Computed values

[r2SCAN] monoclinic zirconium oxide (P2₁/c), Cl on the O site (Cl_O), 3-fold Zr-coordinated O site, mean distance 2.09 Å, total magnetic moment 0 μB for q = +1 and 1 μB for q = 0 (remark: the host also self-traps holes; such energies were too low in their lab check): vertical emission energy for radiative capture of a hole by the defect in charge state 0 = 3.42 eV
[HISS] wurtzite ZnO (P63mc), vanadium (V, which isn't a vacancy) on Zn's site, net spin 1 μB at charge +2 and 2 μB at charge +1 (remark: such values missed their lab check): vertical PL energy, conduction band electron captured by the defect at q = +2 = 0.66 eV, Franck-Condon photoionization energy for electron release from charge +1 = 3.23 eV, vertical emission energy for radiative capture of a hole by the defect in charge state +1 = 0.23 eV, vertical photoionization energy for hole emission from charge state +2 = 2.80 eV
[DD-r2SCAN] diamond (carbon), defect pair of substitutional As and a lattice vacancy (As_C–Va_C), N↑ − N↓ equivalent to 2 μB at q = +1 and 1 μB at q = 0 (remark: such values missed their lab check): vertical PL energy, conduction band electron captured by the defect at q = +1 = 4.79 eV, Franck-Condon photoionization energy for electron release from charge 0 = 4.98 eV, vertical emission energy for radiative capture of a hole by the defect in charge state 0 = 0.61 eV, vertical photoionization energy for hole emission from charge state +1 = 0.79 eV
[DD-r2SCAN] monoclinic hafnium dioxide, defect pair of Mg on the Hf site and Ti on the Hf site (Mg_Hf–Ti_Hf), N↑ − N↓ equivalent to 0 μB at q = -2 and 1 μB at q = -3 (remark: the pair isn't bound at some charges; the host also self-traps holes; such values missed their lab check): vertical emission energy for radiative capture of a hole by the defect in charge state -3 = 3.60 eV, vertical photoionization energy for hole emission from charge state -2 = 5.81 eV
[HSE06] β-Si3N4 (P63/m), Ge on Si's site next to Ge on Si's site, net spin 1 μB at charge -1 and 0 μB at charge -2, in a metastable form at charge -1 (remark: it has rearranged away from the named sites; one charge is never the lowest (negative U); such energies were too low in their lab check): vertical PL energy, conduction band electron captured by the defect at q = -1 = 1.04 eV, Franck-Condon photoionization energy for electron release from charge -2 = 3.75 eV, vertical emission energy for radiative capture of a hole by the defect in charge state -2 = 2.01 eV, vertical photoionization energy for hole emission from charge state -1 = 4.72 eV
[HSE06] A-type lanthanum(III) oxide, N on the O site (N_O), N↑ − N↓ equivalent to 2 μB at q = +3 and 1 μB at q = +2 (remark: one charge is never the lowest (negative U); the host also self-traps holes; such energies were too low in their lab check): vertical emission energy for radiative capture of a hole by the defect in charge state +2 = 0.28 eV, vertical photoionization energy for hole emission from charge state +3 = 2.89 eV
[r2SCAN] 2H-aluminium nitride, defect pair of a vacant Al site and a vacant N site (Va_Al–Va_N), N↑ − N↓ equivalent to 1 μB at q = +1 and 0 μB at q = 0, higher-lying local minimum at q = 0 (remark: such energies were too low in their lab check): vertical PL energy, conduction band electron captured by the defect at q = +1 = 3.01 eV, Franck-Condon photoionization energy for electron release from charge 0 = 4.16 eV, vertical emission energy for radiative capture of a hole by the defect in charge state 0 = 0.74 eV, vertical photoionization energy for hole emission from charge state +1 = 1.90 eV
[HISS] low quartz (silicon dioxide), Tc on the Si site (Tc_Si), N↑ − N↓ equivalent to 1 μB at q = +2 and 2 μB at q = +1 (remark: such values missed their lab check): vertical PL energy, conduction band electron captured by the defect at q = +2 = 6.74 eV, vertical photoionization energy for hole emission from charge state +2 = 2.24 eV
[r2SCAN] rutile titania, Au on the Ti site (Au_Ti), N↑ − N↓ equivalent to 0 μB at q = +1 and 1 μB at q = 0 (remark: one charge is never the lowest (negative U); depends on the cell's size; a lower state was found; such energies were too low in their lab check): vertical PL energy, conduction band electron captured by the defect at q = +1 = 0.23 eV, Franck-Condon photoionization energy for electron release from charge 0 = 1.92 eV
[HSE06] wurtzite GaN (P63mc), In on Ga's site next to interstitial N, net spin 1 μB at charge +2 and 2 μB at charge +1 (remark: the pair isn't bound at some charges; such energies were too low in their lab check): vertical PL energy, conduction band electron captured by the defect at q = +2 = 1.75 eV, vertical photoionization energy for hole emission from charge state +2 = 1.46 eV
[DD-r2SCAN] bixbyite In2O3 (Ia-3), F on O's site next to a vacancy of In, on the In site with 6 O neighbours at a mean 2.19 Å, net spin 2 μB at charge +2 and 1 μB at charge +1 (remark: the same atoms are lower as another defect; the host also self-traps holes; such values missed their lab check): vertical emission energy for radiative capture of a hole by the defect in charge state +1 = 0.10 eV, vertical photoionization energy for hole emission from charge state +2 = 2.34 eV
[HISS] alpha-Al2O3 (R-3c), C on Al's site, net spin 1 μB at charge +2 and 0 μB at charge +1 (remark: such values missed their lab check): vertical PL energy, conduction band electron captured by the defect at q = +2 = 6.61 eV, vertical photoionization energy for hole emission from charge state +2 = 2.83 eV
[HSE06] 4H-carborundum (P6₃mc), defect pair of antisite Si on the C sublattice and the F interstitial (Si_C–Fᵢ), C(h) site, total magnetization 1 μ_B (q = 0) and 0 μ_B (q = -1) (remark: one charge is never the lowest (negative U); such energies were too low in their lab check): vertical PL energy, conduction band electron captured by the defect at q = 0 = 1.24 eV, Franck-Condon photoionization energy for electron release from charge -1 = 2.50 eV, vertical emission energy for radiative capture of a hole by the defect in charge state -1 = 0.64 eV, vertical photoionization energy for hole emission from charge state 0 = 1.90 eV
[HISS] beta-gallia, Sb on the Ga site (Sb_Ga), 6-fold O-coordinated Ga site, mean distance 2.00 Å, total magnetic moment 0 μB for q = +2 and 1 μB for q = +1 (remark: one charge is never the lowest (negative U); the host also self-traps holes; such values missed their lab check): vertical emission energy for radiative capture of a hole by the defect in charge state +1 = 2.96 eV
[r2SCAN] ordered Hf₀.₅Zr₀.₅O₂ (Pc), defect pair of Ta on the Hf site and the H interstitial (Ta_Hf–Hᵢ), N↑ − N↓ equivalent to 0 μB at q = 0 and 1 μB at q = -1, higher-lying local minimum at q = -1 (remark: the host also self-traps holes; such energies were too low in their lab check): vertical emission energy for radiative capture of a hole by the defect in charge state -1 = 3.29 eV
[DD-r2SCAN] diamond cubic elemental silicon (Fd3̄m), defect pair of substitutional Zn and the Cu interstitial (Zn_Si–Cuᵢ), N↑ − N↓ equivalent to 2 μB at q = +1 and 1 μB at q = 0 (remark: the spin is unsure; such values missed their lab check): vertical PL energy, conduction band electron captured by the defect at q = +1 = 1.00 eV, vertical photoionization energy for hole emission from charge state +1 = 0.15 eV